Simulation summary

Formula	Symmetry	Case	Method	Result
zirconium nickel palladium antimonide (Zr8Ni15PdSb8)	P3m1	-	DFT (r2SCAN)	mean density of states in a window of roughly ±0.4 eV centred on E_F 0.589 states/eV per atom
TiC2O6	P2_1/c	carbon-site boron, 25% B doping	EV93	total spin moment per cell 1 Bohr magnetons; largest atomic spin magnetic moment 0.371 Bohr magnetons